Computed values

AM05 run on RhCo3Pt2 (P2/m) finished: net magnetization = 1.14 Bohr magnetons per atom
PBEsol run on NiRu3Co4 (C222) finished: net magnetization = 0.48 Bohr magnetons per atom
r2SCAN+rVV10 run on iron carbodiimide (R-3m), at the lattice parameters of MnCN2 finished: net magnetization = 0.00 Bohr magnetons per atom
PBEsol run on scheelite-type gadolinium vanadate finished: net magnetization = 1.17 Bohr magnetons per atom
WC run on Cr3Al (Fm-3m) (remark: doubtful) finished: net magnetization = 0.74 Bohr magnetons per atom
r2SCAN run on Sr2LaRu3O9 (P-3m1) finished: net magnetization = 0.34 Bohr magnetons per atom
HSE06 run on Ni9GaGe2 (P-3m1) finished: net magnetization = 0.42 Bohr magnetons per atom
r2SCAN run on FePdCu2 (P4mm) finished: net magnetization = 0.83 Bohr magnetons per atom
vdW-DF-C09 run on AgO2F6 (P-1), under an applied pressure of 1 GPa finished: net magnetization = 0.11 Bohr magnetons per atom
LDA run on HfRh2Fe (P4/mmm) (remark: not the ground state; doubtful: it relaxed to a cell whose proportions differ from the given one's by over 8%) finished: net magnetization = 0.50 Bohr magnetons per atom
PBEsol+SOC run on CoNi2Ga (P4/mmm) finished: net magnetization = 0.48 Bohr magnetons per atom
LDA run on HfNiZn2 (F-43m), on the lattice of HfPdZn2 finished: net magnetization = 0.00 Bohr magnetons per atom
MS1 run on MnIr3 (P4/mmm), +2.25% biaxial strain in the (110) plane (remark: not the ground state) finished: net magnetization = 0.00 Bohr magnetons per atom
rVV10 run on TiPtS3Se (P3m1) finished: net magnetization = 0.06 Bohr magnetons per atom
PBEsol+SOC run on MnGa4 (Im-3m) finished: net magnetization = 0.00 Bohr magnetons per atom
r2SCAN run on Pb2Fe2OS2F2 (I4/mmm), -3% (001) biaxial strain finished: net magnetization = 0.89 Bohr magnetons per atom
MS-B86bl run on Ir3WO8 (Immm) finished: net magnetization = 0.04 Bohr magnetons per atom
SCAN run on triiron aluminide (Fm-3m) finished: net magnetization = 1.86 Bohr magnetons per atom; vs expt.: saturation moment per atom 1.3 μB
PBEsol run on Cr3WSb8 (P422) finished: net magnetization = 0.57 Bohr magnetons per atom
r2SCAN+D3(BJ) run on V3S4Se2 (P3m1), at the lattice parameters of Sn3S4Se2 finished: net magnetization = 0.37 Bohr magnetons per atom
r2SCAN run on MoTeS4 (P2/m) finished: net magnetization = 0.33 Bohr magnetons per atom
mBEEF run on Mn2CoZn (P4mm), under biaxial strain of +1.5% in the (100) plane, other dimensions fixed finished: net magnetization = 2.32 Bohr magnetons per atom
r2SCAN run on BeHgMnTe3 (Imm2) (remark: not the ground state) finished: net magnetization = 0.83 Bohr magnetons per atom
HSE06 run on MnCr2Se4 (P-1), -1% biaxial strain in the (001) plane finished: net magnetization = 0.00 Bohr magnetons per atom
PBEsol run on paramontroseite vanadium dioxide, +1% (001) biaxial strain finished: net magnetization = 0.33 Bohr magnetons per atom
PBEsol+U run on Ag2CrInO4 (C2/m) (remark: not the ground state) finished: net magnetization = 0.00 Bohr magnetons per atom
HSE06 run on Na2Ni3 (C2/m) finished: net magnetization = 0.37 Bohr magnetons per atom
HSE06 run on Sr2MnPbTe4 (P2/m), at the lattice parameters of Sr2CaPbTe4 finished: net magnetization = 0.62 Bohr magnetons per atom
AM05+U run on YGdAl4 (F-43m) finished: net magnetization = 1.26 Bohr magnetons per atom
TPSS run on AgMnO2 (C2/m) (remark: not the ground state) finished: net magnetization = 1.00 Bohr magnetons per atom
LDA run on Sc2MnNi2Sn (P-3m1) finished: net magnetization = 0.54 Bohr magnetons per atom
rVV10 run on TiVMoSnS8 (P2/m) finished: net magnetization = 0.10 Bohr magnetons per atom